YScCr2O6 (R3)
functional: r²SCAN+U
magnetic moment per atom: 0.0 μB/atom

TiRhAs (Pnma, no. 62)
functional: r2SCAN
solar absorptance at zero transmittance: 44 %
luminous transmittance of a 10 nm thick film: 19 %
hyperbolic bandwidth: 0.00 eV
absorptive part ε_2 of the interband dielectric function averaged from 800 to 2500 nm: 38

YPt (Cmcm)
functional: r2SCAN
avg. Bader vol. (Y): 15.1 Å^3
avg. Bader vol. (Pt): 29.2 Å^3

ZrBr (R-3m, no. 166)
functional: r²SCAN+rVV10
unsigned quadrupole coupling constant (QCC) of Br: 33.9 MHz
frequency of the uppermost Br NQR line: 17.0 MHz

WRh2Pd (Pmmn, no. 59)
functional: r2SCAN
avg. Bader vol. (W): 13.4 Å^3
avg. Bader vol. (Rh): 14.7 Å^3
avg. Bader vol. (Pd): 14.4 Å^3

Ba2Ca2As2O (I4/mmm, no. 139)
functional: r²SCAN+rVV10
electron DOS mass m_de: 0.33 m0
N_c at 300 K: 4.7e+18 cm⁻³
E_CB2 − E_CB1: 1.16 eV
m_h*: 0.34 m0
m_h* (DOS): 0.80 m0
effective density of states for holes at T = 300 K: 1.8e+19 cm⁻³

Ca3Ga2 (Immm, no. 71)
functional: r2SCAN
elastic shear modulus: 23.2 GPa
elastic modulus (E): 57.0 GPa
transverse contraction ratio: 0.23
ρ_calc: 3.18 g/cm^3
modulus of hydrostatic compression: 32.7 GPa
universal anisotropy index A^U: 2.5

Hf2Ni2InSb (I-42d, no. 122)
functional: r2SCAN
band gap pressure coefficient: 5.1 meV/GPa
calculated change in band gap per unit volumetric strain: -0.69 eV
calculated V(∂E_g^dir/∂V): -0.69 eV
modulus of hydrostatic compression: 136 GPa